DFT results

* Ba2H2BrCl3 (space group Pm, No. 6): HSE06 (remark: doubtful: it includes the strain energy of another functional's geometry) enthalpy of mixing ΔH_mix from the P2/m end members BaHBr2 and BaHCl2 6.994 meV/atom